| compound | symmetry | system | theory | remark | result |
|---|---|---|---|---|---|
| CaCu7O12 | Im-3 | - | DFT (r2SCAN) | - | unit-cell parameter a 7.208 angstrom |
| Y4Al2O | - | (100) film, about 11 Å thick (on the ordered crystal's own axes) | HSE12s | - | calculated bandgap 0.0 eV |
| TaNb2W8 | C2/m | (100) surface, 7.8 Å film | DFT (r2SCAN) | - | surface energy γ 3.5 J/m^2 |
| Hf2ZrCoCu2Al3 | Amm2 | (1 1 0) slab, 5.6 Å film | WC | doubtful: it includes the strain energy of another functional's geometry | surface energy γ 2.5 J/m^2 |